Calculated properties

## ScSbS in P4/nmm, +4.5% uniaxial strain along [001], other dimensions held
PET-OMat-S (machine-learned potential) results
strain energy E$_s$: 17.05 meV atom⁻¹
uniaxial stress (tension positive): 5.388 GPa

## WSe$_2$ in P$\bar{6}$m2, (0001) plane strained biaxially by +1.5%
r2SCAN+rVV10 results
strain energy E$_s$: 6.723 meV atom⁻¹
average in-plane stress (σ$_{xx}$ + σ$_{yy}$)/2 (tensile > 0): 3.336 GPa

## D03 Fe$_3$Ge, (110) plane strained biaxially by +2%
MACE-MPA-0 (machine-learned potential) results
strain energy E$_s$: 9.412 meV atom⁻¹
average in-plane stress (σ$_{xx}$ + σ$_{yy}$)/2 (tensile > 0): 6.003 GPa

## V7Rh in I4/mmm, -3% biaxial strain in the (001) plane, other dimensions held
PBEsol results
strain energy E$_s$: 39.28 meV atom⁻¹
average in-plane stress (σ$_{xx}$ + σ$_{yy}$)/2 (tensile > 0): -17.53 GPa

## Lu$_2$Si$_2$O$_7$ in C2/m, under +2.25% shear between [001] and [010]
PET-OMAD-S (machine-learned potential) results
strain energy E$_s$: 1.427 meV atom⁻¹
shear component of the stress tensor: 1.598 GPa

## BaIrPtO6 in P312, -0.5% biaxial strain in the (0001) plane
MACE-MPA-0 (machine-learned potential) results
strain energy E$_s$: 0.430 meV atom⁻¹
average in-plane stress (σ$_{xx}$ + σ$_{yy}$)/2 (tensile > 0): -0.867 GPa

## CaSiF₆ in R3̄, -2% [0001] uniaxial strain
SevenNet-l3i5+D3(BJ) (machine-learned potential) results
remark: doubtful: this method may have relaxed the cell to another structure than the given one
strain energy E$_s$: 9.326 meV atom⁻¹
uniaxial stress (tension positive): -0.366 GPa

## TaMoN in P4/nmm, +1% strain applied along the [001] axis
PET-OMAD-S (machine-learned potential) results
strain energy E$_s$: 1.795 meV atom⁻¹
uniaxial stress (tension positive): 4.652 GPa